| formula | symmetry | system | method | result |
|---|---|---|---|---|
| orthorhombic Ti2CaO4 | Cmcm | substitutional lithium impurity at the titanium site, 1 out of 12 | DFT (r2SCAN) | N(E) within ~0.4 eV of EF 0.337 states/eV per atom |
| W4Mo2C3 | Cm | neutral W vacancy (site 1 of 3), 27-atom cell | hybrid DFT (HSE06) | N(E) within ~0.4 eV of EF 0.389 states/eV per atom |
| orthorhombic Al4Ag2Cu3 | Imm2 | - | DFT (PBEsol) | N(E) within ~0.4 eV of EF 0.310 states/eV per atom; E_mix (ref. Cu5Al4 and Ag5Al4, both I4/mmm) 37.91 meV atom⁻¹ |
| tetragonal Al2Ni4TiSc | P4/mmm | substitutional indium impurity at the aluminum site (14-fold site), 1 out of 8 | DFT (PBEsol) | N(E) within ~0.4 eV of EF 0.668 states/eV per atom |